Simulation summary

ZrPd<sub>8</sub>Ga<sub>2</sub> (C2/m) was studied in r2SCAN meta-GGA, where its E<sub>form</sub> equals -0.6 eV/atom.
K<sub>2</sub>SrZrSe<sub>4</sub> (P2/m) was studied in r²SCAN+rVV10, where its E<sub>form</sub> equals -1.8 eV/atom.
Within r²SCAN+U, Rb<sub>2</sub>PbCuF<sub>6</sub> (I4/m) is found to have an E<sub>form</sub> of -2.5 eV/atom.
Within r²SCAN+rVV10, NaAgBiCl6 (C2/c) is found to have an E<sub>form</sub> of -1.2 eV/atom.
ScRh<sub>4</sub>CuIn<sub>2</sub> (P4/mmm) was studied in r2SCAN meta-GGA, where its E<sub>form</sub> equals -0.6 eV/atom.
Within r2SCAN meta-GGA, LaNb<sub>2</sub>Co<sub>9</sub> (R-3m) is found to have an E<sub>form</sub> of 0.0 eV/atom.
SrPb<sub>2</sub>UO<sub>8</sub> (Cmmm) was studied in r2SCAN meta-GGA, where its E<sub>form</sub> equals -2.1 eV/atom.
Yb<sub>8</sub>Cl<sub>17</sub> (C2/c) was studied in r2SCAN meta-GGA, where its E<sub>form</sub> equals -2.7 eV/atom.
Within r2SCAN meta-GGA, SrRhPdSnSb (P4/nmm) is found to have an E<sub>form</sub> of -0.8 eV/atom.
Within r2SCAN meta-GGA, V<sub>3</sub>Ni<sub>2</sub>Pd<sub>2</sub>As<sub>4</sub> (Pm) is found to have an E<sub>form</sub> of -0.5 eV/atom.
GaSnF<sub>5</sub> (C2/c) was studied in r2SCAN meta-GGA, where its E<sub>form</sub> equals -2.7 eV/atom.
Within r2SCAN meta-GGA, LiGaCr<sub>4</sub>Se<sub>8</sub> (F-43m) is found to have an E<sub>form</sub> of -0.9 eV/atom.
Within r²SCAN+rVV10, bismuth diselenide (C2/m) is found to have an E<sub>form</sub> of -0.3 eV/atom.
Within r²SCAN+rVV10, Rb6AuI2Cl3 (C2/m) is found to have an E<sub>form</sub> of -1.7 eV/atom.
Within r²SCAN+rVV10, cadmium(II) iodide (P3m1) is found to have an E<sub>form</sub> of -0.7 eV/atom. Measurements on CdI2 (CdI2 type, P-3m1) find a formation enthalpy of -203 kJ/mol.
Rh<sub>2</sub>CrGe (Fm-3m) was studied in r2SCAN meta-GGA, where its E<sub>form</sub> equals -0.4 eV/atom.